DFT results

Within HSE06@PBE, a free-standing 2D crystal of Sb2Se2Te (parallel-stacked bilayer, Se on top of Se) (remark: doubtful) is found to have an E_vac − E_CBM of 4.04 eV.
A sheet of TiSe2 (two layers, turned 180°, Se over Se) was studied in DFT (PBE), where its E_vac − E_CBM equals 5.62 eV.
Within HSE06@PBE, a free-standing 2D crystal of MoTe2 (2L, parallel, top-layer Te over bottom-layer Mo) (remark: doubtful: the step to a band edge, which was taken from another method's bands, may not hold here) is found to have an E_vac − E_CBM of 3.52 eV.
Within revTPSS, a free-standing 2D crystal of GeC (180°-twisted bilayer, C-on-Ge stacking) is found to have an E_vac − E_CBM of 2.93 eV.
Within PBE+D3(BJ), a free-standing 2D crystal of InS (180°-twisted bilayer, S-on-In stacking) is found to have an E_vac − E_CBM of 4.70 eV.
Within PBE+D3, a free-standing 2D crystal of ordered In0.5Ga0.5S (remark: doubtful) is found to have an E_vac − E_CBM of 4.52 eV.
A free-standing 2D crystal of CdCl2 (bilayer, one layer rotated by 180°, Cl directly above Cl) was studied in DFT-LDA, where its E_vac − E_CBM equals 4.28 eV.
Within r2SCAN+rVV10, a free-standing 2D crystal of InSe (parallel-stacked bilayer with Se in the hollow position) is found to have an E_vac − E_CBM of 4.44 eV.
A free-standing 2D crystal of ordered InSe0.5S0.5 was studied in HSE06 hybrid DFT (remark: doubtful), where its E_vac − E_CBM equals 4.19 eV.
A free-standing 2D crystal of MoSe2 (180°-twisted bilayer, Se-on-Mo stacking) was studied in r2SCAN meta-GGA, where its E_vac − E_CBM equals 4.04 eV.
A free-standing 2D crystal of InSbSe2Te (2L, parallel, top-layer Te over bottom-layer In) was studied in RPBE+D3 (remark: doubtful), where its E_vac − E_CBM equals 5.49 eV.
Within PBE+D3(BJ), a sheet of ZrNBr (two layers, turned 180°, Br over N) is found to have an E_vac − E_CBM of 4.61 eV.
Within r2SCAN meta-GGA, a free-standing 2D crystal of MoSeTe (180°-twisted bilayer, Te-on-Mo stacking) (remark: doubtful) is found to have an E_vac − E_CBM of 4.86 eV.
Within PBE+D3(BJ), a sheet of BiSbSTe2 (two layers, turned 180°, Te over S) (remark: doubtful) is found to have an E_vac − E_CBM of 4.29 eV.
Within DFT-LDA, a free-standing 2D crystal of ordered AlSe0.5S0.5 (180°-twisted bilayer, Se-on-S stacking) is found to have an E_vac − E_CBM of 4.10 eV.
Within r2SCAN+rVV10, a free-standing 2D crystal of ordered GaTe0.5Se0.5 (bilayer, 180° twist, Te above a hollow site) (remark: doubtful) is found to have an E_vac − E_CBM of 4.46 eV.
A free-standing 2D crystal of ZrS2 (two stacked monolayers, same orientation, sulfur above deeper-lying sulfur) was studied in r2SCAN meta-GGA, where its E_vac − E_CBM equals 5.37 eV.
Within HSE06 hybrid DFT, a free-standing 2D crystal of PbSe (parallel-stacked bilayer with Pb in the hollow position) (remark: doubtful) is found to have an E_vac − E_CBM of 5.73 eV.
A free-standing 2D crystal of PbBi2Te4 (parallel-stacked bilayer, Te on top of Te) was studied in HSE06 hybrid DFT, where its E_vac − E_CBM equals 4.31 eV.
Within HSE06 hybrid DFT, a free-standing 2D crystal of WSSe (parallel-stacked bilayer with S in the hollow position) (remark: doubtful) is found to have an E_vac − E_CBM of 3.14 eV.
Within DFT-LDA, a free-standing 2D crystal of PtSe2 (2L, parallel, top-layer Se over bottom-layer Pt) is found to have an E_vac − E_CBM of 4.73 eV.
A free-standing 2D crystal of WS2 was studied in r2SCAN+rVV10, where its E_vac − E_CBM equals 3.95 eV.
Within PBE+D3(BJ), a free-standing 2D crystal of MoS2 (180°-twisted bilayer, S-on-Mo stacking) is found to have an E_vac − E_CBM of 4.24 eV.
Within DFT-LDA, a free-standing 2D crystal of CdF2 is found to have an E_vac − E_CBM of 5.58 eV.
A free-standing 2D crystal of Tl2O (2L, parallel, top-layer Tl over bottom-layer O) was studied in SCAN, where its E_vac − E_CBM equals 4.01 eV.
A free-standing 2D crystal of CrPCl (180°-twisted bilayer, P-on-Cl stacking) was studied in r2SCAN+rVV10 (remark: doubtful: the smearing may have much effect on the result), where its E_vac − E_CBM equals 6.72 eV.
Within DFT-LDA, a free-standing 2D crystal of ScSbTe3 (remark: doubtful) is found to have an E_vac − E_CBM of 3.50 eV.
Within DFT (PBE), a free-standing 2D crystal of WSTe (180°-twisted bilayer, S-on-W stacking) (remark: doubtful) is found to have an E_vac − E_CBM of 2.99 eV.
A free-standing 2D crystal of SnS2 (180°-twisted bilayer, S-on-Sn stacking) was studied in PBE+D3(BJ), where its E_vac − E_CBM equals 5.34 eV.
A sheet of Bi2SeTe2 (two layers, parallel, Te over Se) was studied in rev-vdW-DF2 (remark: doubtful), where its E_vac − E_CBM equals 5.42 eV.
Within DFT-LDA, a free-standing 2D crystal of BiSbSeTe2 (2L, parallel, top-layer Te over bottom-layer Se) (remark: doubtful) is found to have an E_vac − E_CBM of 4.75 eV.
A sheet of GaSe was studied in revPBE+D3(BJ), where its E_vac − E_CBM equals 3.58 eV.